Simulation summary

At the DFT-r2SCAN level, monoclinic Cs2Ru2OF10 (space group P2/c) shows an average partial charge on cesium by Bader partitioning of 0.96 e, an average partial charge on ruthenium by Bader partitioning of 2.46 e, an average partial charge on oxygen by Bader partitioning of -0.81 e and an average partial charge on fluorine by Bader partitioning of -0.60 e.
According to r2SCAN + SOC, triclinic C28H34 (space group P-1) has a magnitude of the valence-band spin splitting of 0.00 meV, a valence-band spin-splitting constant of 0.00 eV Å, a conduction-band spin splitting of 0.00 meV and a conduction-band spin-splitting coefficient α of 0.00 eV Å.
According to DFT-r2SCAN, cubic WZn7 (space group Fm-3m) (remark: metallic, and in good metals electrons carry most of the heat) has an electronic part of the thermal conductivity at 300 K derived from the electrical resistivity via the W–F law of 55 W/(m·K), a B/G of 2.17, a longitudinal sound velocity of 4.64 km s⁻¹, a transverse sound velocity of 2.48 km s⁻¹, an average sound velocity of 2.77 km s⁻¹, a θ_Debye of 339 K and an amorphous limit of the lattice thermal conductivity of 0.91 W/(m·K).
At the DFT-r2SCAN level, tetragonal DyRu2Si2 (space group I4/mmm) shows an ω_p of 4.80 eV, a root-mean-square Fermi velocity of 5.98 ×10⁵ m/s, a product of resistivity and mean free path of 13.3 ×10⁻¹⁶ Ω m², a min. plasma freq. of 4.28 eV, a highest plasma frequency ω_p in any direction of 5.69 eV and a product of bulk resistivity and mean free path (ρ_0λ) along the optimal axis of 9.71 ×10⁻¹⁶ Ω m².
According to DFT-r2SCAN, tetragonal LaY2Mg5 (space group I4/mmm) has a magnetization M of 0.1 Bohr magnetons per atom.
At the DFT-r2SCAN level, monoclinic Ag2AsS2 (space group C2/m) shows a C11 of 49.8 GPa, a C12 of 31.4 GPa, a C13 of 33.9 GPa, a C22 of 73.9 GPa, a C23 of 55.3 GPa and a C33 of 92.4 GPa.
According to DFT-r2SCAN, tetragonal YHf2In4 (space group I4/mmm) has an indium electric field gradient (V_zz) of -13.1 ×10²¹ V/m², an EFG asymmetry parameter η at the In site of 0.02, an In NQCC (absolute value) of 244 MHz and a highest In NQR frequency of 40.6 MHz.
According to r2SCAN+U, orthorhombic Pr2NiO4 (space group Cmce) has an incompressibility of 149 GPa.
At the DFT-r2SCAN level, Zr4Ge3Si (space group Pm) shows a g(E_F) of 0.18 per eV per atom.
At the r2SCAN+rVV10 level, monoclinic C20H17O2P (space group Cc) shows an electron effective mass m_n* (density of states) of 6.3 m_e, an effective density of states in the conduction band at 300 K of 3.9e+20 cm⁻³, an energy difference between the first and second conduction bands of 0.30 eV, a hole DOS effective mass of 24 m_e, an effective density of states in the valence band at 300 K of 2.9e+21 cm⁻³ and an energy separation between the two highest valence bands of 0.00 eV.
At the r2SCAN+rVV10 level, SrSn3Se4 (space group Pm) shows an electron effective mass along b of 0.22 m_e, a m_n* at 11° to the bc-plane normal of 0.26 m_e and a m_e* at 11° from c of 0.35 m_e.
At the r2SCAN+rVV10 level, monoclinic CsRb2AsCl6 (space group P2_1/c) shows a cesium electric field gradient (V_zz) of 5.63 ×10²¹ V/m², an EFG asymmetry parameter η at the Cs site of 0.90, a Cs NQCC (absolute value) of 0.467 MHz, a highest Cs NQR frequency of 0.091 MHz, a rubidium electric field gradient (V_zz) of 3.19 ×10²¹ V/m² and an EFG asymmetry parameter η at the Rb site of 0.49.